Computed values

r2SCAN+rVV10//rev-vdW-DF2 run on iPr-dad adsorbed on Co/Si-terminated CoSi(100) precovered with 15.4 Si per nm², 1.56 nm² cell, iPr-dad: 1,4-diisopropyl-1,4-diazabutadiene (remark: the same calculation in rev-vdW-DF2 missed its lab check on clean surfaces; the surface itself rearranges; an adsorbed state may be short-lived; the layer is metastable; the slab's lower magnetic state isn't used) finished: adsorption energy, with more negative values meaning stronger binding = -2.94 eV